Calculations on gaseous Cu(acac)(C2Me2)⁺ (doublet, cation of: (acetylacetonato)(2-butyne)copper) with ωB97X-D3(BJ) yield a minimum Cu–O distance between central atom and ligand of 1.816 Å, a longest centre–ligand distance r_max(Cu–O) of 1.852 Å, a center-to-ligand Cu-C separation of 2.164 Å, a smallest C2Me2-Cu-O angle of 111 degrees, a largest C2Me2-Cu-O angle of 150 degrees and an angle subtended at Cu by two O atoms of 99 °.